Calculated properties

trigonal As2 Li3 Pu1 (P-3m1); r2SCAN meta-GGA; magnetic polarization J 0.53 T; spin polarization of the density of states at the Fermi level 100 %
trigonal Br9 Cu1 Mn2 Rb3 (P-3m1); HSE06 hybrid DFT; theoretical E_g 0.0 eV